| formula | space group | functional | energy of mixing from SrCd2N2 and BaCd2N2 in the P-3m1 structure [meV/atom] |
|---|---|---|---|
| BaSr₂Cd₆N₆ | No. 162 | N12 | 8.254 |